Simulation summary

According to ωB97M-V//ωB97X-D3(BJ), gaseous N2F4 (name: tetrafluorohydrazine) (remark: not checked against measurements) has an EA (adiabatic, anion made up of loosely associated fragments) of 2.04 eV.
According to r2SCAN meta-GGA, substitutional F on the O site in amorphous In-Zn-O (In:Zn = 1:1) (charge +1, as a fluoride ion, with F bonded to Zn at 2.10 Å, In at 2.15 Å, In at 2.19 Å) (remark: a learned potential made the glass) has a highest harmonic vibrational frequency of the defect atoms (host fixed) of 398 1/cm and a Bader charge of that F of -0.80 e.
At the r2SCAN on r2SCAN+rVV10 geometries level, the reaction Si-Si + NH3 → Si-NH2 + H-Si of one molecule with one Si-Si bond in a-SiOₓ (x = 1.5, Si₄₄O₆₆ model) (at one 2.36 Å bond picked for a low product, with the attacked Si bonded to 2 O and 2 Si, and the leaving Si to 2 O and 2 Si at angles of 97°, 115° and 117° to the bond) (remark: not checked against measurements; the glass is a bond-switching model) shows an energy of the unreacted molecule adjacent to the bond vs. the isolated molecule and guest-free glass of -0.45 eV.
According to RPBE//r2SCAN+rVV10, the etch step (*N)2(*NH)SiF + HF(g) → (*N)2SiF2···*NH2 (HF adding across the Si-N back bond (to *NH)) on β-Si3N4(0001) with 6.0 F and 6.0 NH per nm² (1.50 nm² cell) (remark: not checked against measurements) has an adsorption energy ΔE_ads of the unreacted species (more negative = more strongly bound) of 0.01 eV and an E_rxn (product minus isolated reactants) of 0.77 eV.
According to r2SCAN+rVV10 on rescaled rev-vdW-DF2 geometries, the O_Cu defect 4.1 Å below the Cu(111) surface (O relaxes off the site) (remark: the same calculation in rev-vdW-DF2 missed its lab check on pure metals) has a formation energy of substitutional O on the Cu site relative to H₂O(g) − H₂(g) and Cu(s) of 2.67 eV.
According to a collision-limit estimate on ωB97M(2)//PBE0-D3(BJ), the gas-phase reaction Nb(NtBu)(OEt)3 → Nb(NtBu)(OEt)2 + OEt (remark: not checked against measurements) has a log10 of the upper limit to the high-pressure-limit rate constant (s⁻¹) at 200 °C of -28.5, a log10 of the upper limit to the high-pressure-limit rate constant (s⁻¹) at 300 °C of -19.9 and a log10 of the upper limit to the high-pressure-limit rate constant (s⁻¹) at 400 °C of -13.8.
According to a collision-limit estimate on PBE0-D3(BJ), the gas-phase reaction AuMe(C2H4) → AuMe + C2H4 (remark: not checked against measurements) has a log10 of the upper limit to the high-pressure-limit rate constant (s⁻¹) at 200 °C of 3.9, a log10 of the upper limit to the high-pressure-limit rate constant (s⁻¹) at 300 °C of 6.1 and a log10 of the upper limit to the high-pressure-limit rate constant (s⁻¹) at 400 °C of 7.7.
At the rev-vdW-DF2 level, Ru(CH3C(CH)CHC(CH2)CH3)(EtCp) adsorbed on Ru(10-15) (remark: this method missed its lab check) shows a formation energy relative to Ru(s), CH₄(g) and H₂(g) of 9.14 eV.
According to LC-ωPBE-D3(BJ)/SMD//B3LYP-D4, the aqueous-phase oxidation of GeH(SiH₃)(OH)-SiH₃ (a model cluster for SiGe) with H₂O₂ at the Ge-Si bond (3 further explicit waters, etchant at 1 mol/L, multistep oxidation) (remark: this method missed its lab check) has a ΔGRC relative to isolated reactants (T = 25 °C) of 19.3 kJ mol⁻¹, a ΔG(separated reactants → TS1) for Si-O formation with 2 H transfers at 25 °C of 83.9 kJ mol⁻¹, a free energy of INT1 (bond still intact) relative to isolated reactants at 25 °C of 78.7 kJ mol⁻¹, a Gibbs energy at 25 °C of the second transition state, where the germanium–silicon bond breaks, referenced to infinitely separated reactants of 108.2 kJ mol⁻¹, a free-energy change at 25 °C from the separated reactants to the second intermediate (in which the bond is broken and the site left vacant) of 76.7 kJ mol⁻¹ and a Gibbs energy of the third transition state relative to the separated reactants (Ge-O forms and O-O breaks, 25 °C) of 122.4 kJ/mol.
At the r2SCAN meta-GGA level, a Ga atom (bonded to 4 O; 3.63 Å from the defect) at an O vacancy (charge 0; the missing O was bonded to 1 Ga and 3 Zn; nearest metals Ga at 1.5 Å, Zn at 1.5 Å, Zn at 2.6 Å, Zn at 2.7 Å and Ga at 3.6 Å) in amorphous InGaZnO₄ (remark: such values missed their lab check; a learned potential made the glass) shows a ⁷¹Ga quadrupolar coupling constant C_Q of -23.7 MHz and a quadrupolar asymmetry of 0.49.
At the HISS level, interstitial oxygen in amorphous indium zinc oxide (In:Zn = 5:1) (at a site where it rests at charge 0 as a peroxide ion, with O bonded to In at 2.19 Å, In at 2.20 Å, In at 2.64 Å, and O bonded to In at 2.13 Å, In at 2.29 Å, Fermi level at the conduction band minimum, against ½O2) (remark: a learned potential made the glass; not checked against measurements, and a related check on crystals missed; one site in one model; includes a lasting rearrangement of the glass) shows a defect formation energy, q = 0 of 0.56 eV.
At the ωB97M-V//ωB97X-D3(BJ) level, gaseous Mo(CO)4(CNMe)⁻ (anion of: tetracarbonyl(methyl isocyanide)molybdenum) shows a multiplicity of the electronic ground state of 2.